Computed values

Nb3B2 (P4/mbm), scandium incorporated on the niobium sublattice (6-fold site), 1 of 18 replaced; DFT (r2SCAN); ΔE_sub: 1.12 eV
Sr5Ga2Al3Sn (P-6m2), lead incorporated on the gallium sublattice, 1 of 6 replaced; SevenNet-0 (machine-learned potential); ΔE_sub: 0.08 eV
Ti6VMoC4 (R3m); DFT (r2SCAN); electronic DOS in a window of about ±0.4 eV centered on the Fermi energy: 0.708 states/eV per atom
MoIrSi (Pnma), Al substituting for Si, 1 in 8; DFT-LDA (remark: doubtful: it includes the strain energy of another functional's geometry); ΔE_sub: 0.99 eV
Pt4SSe6Te (Cm), neutral missing selenium atom (site 4 of 6), simulation box of 24 atoms; hybrid DFT (HSE06); electronic DOS in a window of about ±0.4 eV centered on the Fermi energy: 0.210 states/eV per atom
FeTaO4 (C2/m); DFT (r2SCAN); largest local spin magnetic moment μ_spin: 4.149 μ_B; median ħω of optical transitions: 6.578 eV [experimental value: FeTaO4 (P42/mnm): ordered moment 2.96 μB (for Fe, 77 K)]
Ca2CuO2Cl2 (I4/mmm), (100) surface, 5.7 Å film; MACE-MPA-0 (machine-learned potential); surface energy: 0.89 J/m²
NaAlPo2(101) slab (I4/mcm), 8.0 Å thick; hybrid DFT (HSE06); theoretical energy gap: 1.89 eV
MgPbF6 (R-3); HSE12; theoretical energy gap: 6.06 eV
CrFe2AlB4 (Pmmm), Zn substituting for Al, 1 in 4; DFT (r2SCAN); electronic DOS in a window of about ±0.4 eV centered on the Fermi energy: 0.330 states/eV per atom; degree of spin polarisation around E_F: 6.46 %; M_tot per cell: 13.11 μ_B; largest local spin magnetic moment μ_spin: 1.562 μ_B
CaSnO3 (R-3), molybdenum incorporated on the tin sublattice, 1 of 6 replaced; DFT (r2SCAN); lattice constant a: 5.502 Å; c-axis length: 15.23 Å; average nearest-neighbor distance at the 6-coordinate dopant site: 2.053 Å; ΔV_atom/V_atom: -0.486 %
V2Cr2GaSe8 (Imm2), (110) surface, 15.1 Å film; hybrid DFT (HSE06) (remark: doubtful: this k-mesh is coarse for a metal); ionisation energy: 6.08 eV